Within DFT (r2SCAN), Ga3AlPSb3 [Cm] (+1.2% shear strain between [100] and [010]) is found to have a computed min. direct gap of 0.283 eV.
alpha-SnO [P4/nmm] (+3% biaxial strain in the (001) plane, other dimensions held) was studied in r2SCAN+rVV10, where its computed bandgap equals 0.80 eV. As measured, unstrained SnO (P4/nmm) has a band gap of 0.7 eV.
Within RPBE, hexagonal magnesium orthosilicate [P63mc, no. 186] (remark: doubtful: it includes the strain energy of another functional's geometry) is found to have a total-energy difference E − E_I4/mmm of 33.63 meV atom⁻¹.
Within PET-OMAD-S (machine-learned potential), tetragonal Zn2PbPAs [P4mm, no. 99] is found to have a lowest zone-centre optic mode frequency (negative when imaginary) of 33.51 cm⁻¹.
Within PET-OMat-S (machine-learned potential), tetragonal Nb2ZrPb3O9 [P4/mmm, no. 123] is found to have a volume per atom of 14.2 Å³/atom.
trigonal WTaS2Se2 [P3m1, no. 156] (-0.75% uniaxial strain along [11-20]) was studied in PBE+D3(BJ), where its density of states within about 0.2 eV of the Fermi energy equals 0.426 states/eV per atom, its strain energy per atom equals 0.725 meV atom⁻¹ and its longitudinal stress in uniaxial tension (+) or compression (−) equals -1.439 GPa.
Within r2SCAN+rVV10, orthorhombic PdIrSi2 [Pmn21, no. 31] is found to have a density of states within about 0.2 eV of the Fermi energy of 0.160 states/eV per atom.
trigonal ordered Hg0.5Zn0.5Se [P3m1, no. 156] (-0.8% biaxial strain in the (10-10) plane) was studied in Stillinger-Weber (force field), where its volume per atom equals 25.0 Å³/atom.
A free-standing 2D crystal of GeBiInTe4 was studied in DFT-PBEsol (remark: doubtful), where its WF equals 4.35 eV.
Within DFT (LDA), trigonal SnCd2Se3 [P-3m1, no. 164] is found to have a computed bandgap of 0.00 eV.
Within PET-MAD-S 1.6 (machine-learned potential), orthorhombic GaBP2 [Ima2, no. 46] is found to have an incompressibility of 114 GPa.
Within MACE-MPA-0 (machine-learned potential), monoclinic titanium orthosilicate [P2, no. 3] is found to have a Voigt–Reuss–Hill shear modulus of 20.18 GPa, a Young's modulus (Voigt–Reuss–Hill average) of 45.31 GPa, a Hill-averaged Poisson ratio of 0.123, a v_L (polycrystal) of 4.422 km/s, a transverse wave speed c_T in a polycrystalline solid of 2.899 km/s and a θ_D from elastic constants of 374.2 K.
Within PET-OMAD-S (machine-learned potential), orthorhombic NbVTl6O8 [Amm2, no. 38] (-0.8% biaxial strain in the (001) plane) is found to have a strain energy per atom of 0.395 meV atom⁻¹ and a mean biaxial stress (tension positive) of -0.400 GPa.
orthorhombic Ni4CoGd [Cmmm, no. 65] (+1% uniaxial strain along [100]) was studied in PET-OMat-S (machine-learned potential), where its strain energy per atom equals 0.652 meV atom⁻¹ and its longitudinal stress in uniaxial tension (+) or compression (−) equals 1.524 GPa.
Within DFT-PBE, tetragonal ordered Sn0.25Si0.75 [P-4m2, no. 115] (+3% biaxial strain in the (001) plane, other dimensions held) is found to have a strain energy per atom of 20.26 meV atom⁻¹ and a mean biaxial stress (tension positive) of 4.257 GPa.
Within revPBE, trigonal MoW2Nb3 [P3m1, no. 156] (+1.6% uniaxial strain along [11-20], other dimensions held) is found to have a density of states within about 0.2 eV of the Fermi energy of 0.680 states/eV per atom.